First-principles data

Formula & Case & Theory & Remark & Result \\
\hline
α-cristobalite SiO$_{2}$(101) surface with 4.9 single silanol groups/nm² & reaction O-W(NtBu)2(NMe2)* → O-WH(NtBu)2* + MeN=CH2 (β-hydride elimination; following O-H* + W(NtBu)2(NMe2)2 → O-W(NtBu)2(NMe2)* + HNMe2; the grafted W is bonded to one O of the surface), 1.63 nm² cell & HSE06-D3(BJ)//r2SCAN+rVV10 & not checked against measurements & E$_{a}$ 2.49 eV; E$_{a}$,rev (from adsorbed products) 0.70 eV \\
dimerized silicon (100)-(2×1) with one Si–H bond per dimer atom & reaction Si-H* + LaCp3 → Si-La(C5H5)2* + CpH (ligand exchange on a hydrogen-ended surface), 1.18 nm² cell & rev-vdW-DF2//r2SCAN+rVV10 & not checked against measurements & forward barrier from the adsorbed state 0.99 eV; TS energy relative to isolated reactants 0.23 eV; E$_{a}$,rev (from adsorbed products) 0.02 eV; overall activation energy (maximum energy increase from any state to any later state, including desorption) 1.70 eV \\
β-Si3N4(0001) with 6.0 OH and 6.0 NH per nm² & etch step (*N)SiF3 + HF(g) + H2O(g) → *NH + H2O(g) + SiF4(g) (HF breaking the last Si-N back bond, with H2O as the proton's relay; once the site has reacted with 2 HF), 1.50 nm² cell & rev-vdW-DF2//r2SCAN+rVV10 & r2SCAN+rVV10 missed its lab check on barriers; the adsorbed state has already changed a bond; the reference surface relaxed to a lower form; the surface is metastable, as it has a lower form & forward barrier from the adsorbed state 1.26 eV \\
Ge(110) with H termination away from the reaction site & reaction GeCl3* + H* → GeCl2* + HCl(g) (elimination from an adsorbed fragment; the group's Cl leaves with the other site's H) at two bonded surface atoms (Ge-GeCl3 and Ge-H), 1.36 nm² cell & HSE06-D3(BJ)//r2SCAN+rVV10 & not checked against measurements & E$_{a}$ 1.90 eV; activation energy of the reverse reaction starting from the adsorbed products 0.00 eV; overall activation energy, largest rise from any state to a later one, with desorption included 2.20 eV \\
Si$_{0.5}$Ge$_{0.5}$(100)-2×1 capped with one Cl per dimer atom & etch step H(g) → H (on the site's own Si), with the surface's Si-Ge parted (the first reaction of H• near the Si-Ge back bond of (*Ge)(*GeCl)(*Si)SiCl), 1.22 nm² cell & r2SCAN+rVV10 & this method missed its lab check on barriers; another bond may react more easily; one random arrangement of the alloy; semilocal DFT tends to lower or remove radicals' barriers; the saddle may be that of another motion & activation energy E$_{a}$, referenced to the adsorbed state 0.00 eV; transition state energy with respect to the separated reactants -0.07 eV; reverse barrier 1.30 eV; overall barrier (largest rise from any state to a later one) 0.00 eV \\